Computed values

Calculations on a C atom (bonded to 3 H and C; 3.1 Å above the adsorbate-free surface's top heavy atom) of intact adsorbed AlEt3 on bare Ge(100), with buckled dimers (p(2×2)) (coverage 0.78 per nm²) with HSE06 ΔSCF on r²SCAN+rVV10 geometries (remark: its lab check passed, but had no case like this; at best metastable, as a reacted form is lower) yield a C 1s core-level binding energy (CLBE, from the surface's pre-adsorption vacuum level, aligned to one measured peak) of 288.81 eV.
With r²SCAN ΔSCF on r²SCAN+rVV10 geometries, we obtain for a C atom (bonded to 2 H, N and C; one of 4 alike) of intact adsorbed Zr(NEtMe)4 on dehydrated amorphous SiO2 with strained, exposed Si sites and 1.4 free OH/nm² (at a coverage of 0.69/nm²) (remark: its lab check passed, but had no case like this; one small patch, and a learned potential made the glass; the surface is metastable, as it has a lower form; at best metastable, as a reacted form is lower) a C 1s core-level binding energy (CLBE, from the surface's pre-adsorption vacuum level, aligned to one measured peak) of 291.18 eV.
Calculations on a C atom (bonded to 2 H and 2 C; one of 2 alike) of intact adsorbed trimethyl(pyrrolidino)silane on bare W(110) (coverage 0.88 per nm²) with r²SCAN ΔSCF on r²SCAN+rVV10 geometries (remark: its lab check passed, but had no case like this) yield a C 1s BE (vs. EF, one-point calibration to experiment) of 285.50 eV.
With r²SCAN ΔSCF on r²SCAN+rVV10 geometries, we obtain for a C atom (bonded to H, 2 C and Co; one of 5 alike) of intact adsorbed CoCp(CO)2 on bare β-Si3N4(0001) (coverage 0.67 per nm²) (remark: its lab check passed, but had no case like this; the surface is metastable, as it has a lower form) a C 1s core-level binding energy (CLBE, from the surface's pre-adsorption vacuum level, aligned to one measured peak) of 290.37 eV.
Calculations on a C atom (bonded to 2 H and 2 C; one of 4 alike) of intact adsorbed HexSH on amorphous Al2O3 with 7.2 OH groups/nm² (at a coverage of 0.45/nm²) with r²SCAN ΔSCF on r²SCAN+rVV10 geometries (remark: its lab check passed, but had no case like this; one small patch, and a learned potential made the glass; the surface is metastable, as it has a lower form) yield a C 1s core-level binding energy (CLBE, from the surface's pre-adsorption vacuum level, aligned to one measured peak) of 290.15 eV.
With r²SCAN ΔSCF on r²SCAN+rVV10 geometries, we obtain for a C atom (bonded to 3 H and Al; C-Al 1.93 Å) of intact adsorbed AlMe2Cl on amorphous HfO2 with 6.7 F atoms/nm² (at a coverage of 0.84/nm²) (remark: its lab check passed, but had no case like this; one small patch, and a learned potential made the glass; the surface is metastable, as it has a lower form) a C 1s core-level binding energy (CLBE, from the surface's pre-adsorption vacuum level, aligned to one measured peak) of 288.26 eV.
With PBEsol ΔSCF on r²SCAN+rVV10 geometries, we obtain for a C atom (in C2H4; bonded to 2 H and C, and to Ir of the surface; one of 2 alike) of the adsorbed product of the step Et* → CH2=CH2* + H* (earlier: Et is adsorbed alone) on bare Ir(111) (coverage 0.98 per nm²) (remark: the product may have lower forms) a C 1s BE (vs. EF, one-point calibration to experiment) of 283.12 eV.
Calculations on a C atom (bonded to H and 2 C) of intact adsorbed acetylacetone (enol) on clean anatase TiO2(101) (at a coverage of 0.86/nm²) with PBEsol ΔSCF on r²SCAN+rVV10 geometries yield a C 1s core-level binding energy (CLBE, from the surface's pre-adsorption vacuum level, aligned to one measured peak) of 290.45 eV.
Calculations on a C atom (in CH3; bonded to 3 H, and to Ge of the surface) of reacted AlMe2(OiPr) (split into C4H10AlClO (with Cl from the slab, with no bond to the surface) and CH3 (on Ge)) on chlorine-passivated Si0.5Ge0.5(100)-2×1 surface (one Cl on each dimer atom) (at a coverage of 0.82/nm²) with HSE06 ΔSCF on r²SCAN+rVV10 geometries (remark: its lab check passed, but had no case like this; one random arrangement of the alloy; other products may be lower) yield a C 1s core-level binding energy (CLBE, from the surface's pre-adsorption vacuum level, aligned to one measured peak) of 289.56 eV.
With r²SCAN ΔSCF on r²SCAN+rVV10 geometries, we obtain for a C atom (in CH3; bonded to 3 H, and to Si of the surface) of reacted InMe3 (split into C2H7InO (with OH from the slab, with no bond to the surface) and CH3 (on Si)) on Si(111), with one OH on each top Si atom (coverage 0.87 per nm²) (remark: its lab check passed, but had no case like this; an idealized termination; other products may be lower) a C 1s core-level binding energy (CLBE, from the surface's pre-adsorption vacuum level, aligned to one measured peak) of 288.46 eV.
With r²SCAN ΔSCF on r²SCAN+rVV10 geometries, we obtain for a C atom (bonded to 3 H and N; one of 2 alike) of intact adsorbed HNMe2 on hydroxylated monoclinic ZrO2(-111), with 4.5 bridging OH per nm² (coverage 0.75 per nm²) (remark: its lab check passed, but had no case like this) a C 1s core-level binding energy (CLBE, from the surface's pre-adsorption vacuum level, aligned to one measured peak) of 290.64 eV.
Calculations on a C atom (bonded to H and 2 C, and to 2 Mo of the surface; one of 2 alike) of intact adsorbed Ru(acac)3 on bare Mo(110) slab (at a coverage of 0.65/nm²) with RPBE ΔSCF on r²SCAN+rVV10 geometries (remark: its lab check passed, but had no case like this; partly dissociated, with a bond stretched by over 18%; at best metastable, as a reacted form is lower) yield a C 1s BE (vs. EF, one-point calibration to experiment) of 284.38 eV.
With RPBE ΔSCF on r²SCAN+rVV10 geometries, we obtain for a C atom (bonded to H, 2 C and Hf, and to 3 Ta of the surface) of intact adsorbed HfCp(NMe2)3 on bare Ta(110) slab (at a coverage of 0.81/nm²) (remark: its lab check passed, but had no case like this; partly dissociated, with a bond stretched by over 18%) a C 1s BE (vs. EF, one-point calibration to experiment) of 285.20 eV.
Calculations on a C atom (in C3H7O; bonded to 3 H and C; one of 2 alike) of the adsorbed product of the step Ti(OiPr)4 → Ti(OiPr)3* + OiPr* on TiN(100) (clean surface) (at a coverage of 0.86/nm²) with r²SCAN ΔSCF on r²SCAN+rVV10 geometries (remark: its lab check passed, but had no case like this; not fully relaxed in its magnetic state; the product may have lower forms; a charge-transfer final state, so the main line may lie higher) yield a C 1s BE (vs. EF, one-point calibration to experiment) of 286.23 eV.
Calculations on a C atom (in a molecule with no bond to the surface; bonded to 3 H and N; one of 4 alike) of intact adsorbed SiMe2(NMe2)2 on Ru(0001) surface with a monolayer of hydrogen adsorbed at fcc hollow sites (at a coverage of 0.99/nm²) with r²SCAN ΔSCF on r²SCAN+rVV10 geometries (remark: its lab check passed, but had no case like this; at best metastable, as a reacted form is lower) yield a C 1s BE (vs. EF, one-point calibration to experiment) of 285.26 eV.
Calculations on a C atom (bonded to O and Co, and to N of the surface) of intact adsorbed CoCp(CO)2 on AlN(10-10) (clean surface) (at a coverage of 1.08/nm²) with HSE06 ΔSCF on r²SCAN+rVV10 geometries (remark: its lab check passed, but had no case like this; less sure, as electrons probably drifted into a level that the hole pulls down) yield a C 1s core-level binding energy (CLBE, from the surface's pre-adsorption vacuum level, aligned to one measured peak) of 292.38 eV.
Calculations on a C atom (in C6H7; bonded to 3 C, and to Ni of the surface) of reacted Pt(MeCp)Me3 (split into C2H6Pt (on Ni and Si), C6H7 (on Ni and Si) and CH3 (on Si)) on bare NiSi(010), in the setting Pnma, whose b is the shortest axis (coverage 0.89 per nm²) with PBEsol ΔSCF on r²SCAN+rVV10 geometries (remark: its lab check passed, but had no case like this; the thin slab distorts; the surface is metastable, as it has a lower form; other products may be lower) yield a C 1s BE (vs. EF, one-point calibration to experiment) of 284.66 eV.
Calculations on a C atom (bonded to 3 H and C; one of 4 alike) of intact adsorbed SiH2(NEt2)2 on structurally distorted (100)-oriented cubic TaN with a bare surface (at a coverage of 0.65/nm²) with PBEsol ΔSCF on r²SCAN+rVV10 geometries (remark: its lab check passed, but had no case like this; the thin slab distorts; the surface is metastable, as it has a lower form; the slab is probably too thin, so it may be 0.4 eV off; the hole is probably overscreened in this small cell) yield a C 1s BE (vs. EF, one-point calibration to experiment) of 286.26 eV.
Calculations on a surface C atom (bonded to 3 Si, and to Ga of the adsorbate; level with the adsorbate-free surface's top heavy atom) beside reacted GaMe3 (split into C2H6Ga (on C) and CH3 (on Si)) on clean 4H-SiC (11-20) (at a coverage of 0.93/nm²) with HSE06 ΔSCF on r²SCAN+rVV10 geometries (remark: its lab check passed, but had no case like this; other products may be lower) yield a C 1s core-level binding energy (CLBE, from the surface's pre-adsorption vacuum level, aligned to one measured peak) of 288.22 eV and a C 1s chemical shift referenced to the substrate's own C 1s line of 0.33 eV.
Calculations on a C atom (in a molecule with no bond to the surface; bonded to 3 H and Si; C-Si 1.86 Å; one of 3 alike) of intact adsorbed SiMe4 on bare a-InGaZnO4 (at a coverage of 0.86/nm²) with HSE06 ΔSCF on r²SCAN+rVV10 geometries (remark: its lab check passed, but had no case like this; one small patch, and a learned potential made the glass) yield a C 1s core-level binding energy (CLBE, from the surface's pre-adsorption vacuum level, aligned to one measured peak) of 290.20 eV.
With r²SCAN ΔSCF on r²SCAN+rVV10 geometries, we obtain for a C atom (in C4H12InN2; bonded to 3 H and N; C-N 1.46 Å; one of 2 alike) of the adsorbed product of the step O-H* + In(NMe2)3 → O-In(NMe2)2* + HNMe2 on hydroxylated wurtzite ZnO(0001) surface with 5.6 OH per nm² in bridge sites (at a coverage of 0.92/nm²) (remark: its lab check passed, but had no case like this; the slab has an unscreened polarization field; the slab's own field lowers the top's lines by roughly 0.2 eV against the substrate's; the product may have lower forms) a C 1s core-level binding energy (CLBE, from the surface's pre-adsorption vacuum level, aligned to one measured peak) of 288.76 eV.
Calculations on a C atom (bonded to H, 2 C and Ru; one of 2 alike) of intact adsorbed tricarbonyl(1,3-cyclohexadiene)ruthenium on bare Cu(111) (coverage 1.14 per nm²) with PBEsol ΔSCF on r²SCAN+rVV10 geometries (remark: its lab check passed, but had no case like this; partly dissociated, with a bond stretched by over 18%; at best metastable, as a reacted form is lower) yield a C 1s BE (vs. EF, one-point calibration to experiment) of 284.32 eV.